When FSV [P1̄] is calculated with r²SCAN+rVV10 (remark: the magnetic order is undecided), the largest atomic magnetic moment is 1.68 μ_B, the saturation magnetization is 0.52 T and the lowest energy among non-FM spin configurations, referenced to FM is 2.7 meV per magnetic atom.